Calculated properties

We ran ωB97X-D3(BJ) on gaseous Bi(SH)2⁺ (singlet, cation of: bis(sulfanyl)bismuth) and found that its Bi(center)–S(ligand) distance is 2.390 Å and its bond angle ∠(S–Bi–S) is 92 degrees. When gaseous Bi(SH)2⁻ (singlet, anion of: bis(sulfanyl)bismuth) is calculated with ωB97X-D3(BJ), the Bi(center)–S(ligand) distance is 2.549 Å and the bond angle ∠(S–Bi–S) is 100 degrees. When gaseous Bi(SH)3 is calculated with PBE0-D3(BJ), the central-atom-to-ligand Bi-S distance is 2.518 Å, the q$_{IAO}$ of the central Bi is 0.79 e and the net Bader charge on the Bi center is 1.15 e.